{"compound": "In2Ge3S3Te3", "space_group": "#160", "method": "DFT-LDA", "electronic density of states near the Fermi level (within about 0.4 eV) [states/eV per atom]": 0.242}
{"compound": "Al7Ni2Nb2Ta", "space_group": "#8", "system": "uniaxial strain ∥ [010]: +3%, transverse dimensions constant", "method": "optB86b-vdW", "electronic density of states near the Fermi level (within about 0.4 eV) [states/eV per atom]": 0.642}
{"compound": "Al5Ru6Ti", "space_group": "#65", "method": "DFT (PBEsol)", "electronic density of states near the Fermi level (within about 0.4 eV) [states/eV per atom]": 0.736}
{"compound": "Bi2Cu4Ni5Sb", "space_group": "#156", "system": "lattice parameters set to Ni5Cu4Sn2Sb values", "method": "DFT (PBEsol)", "electronic density of states near the Fermi level (within about 0.4 eV) [states/eV per atom]": 0.496}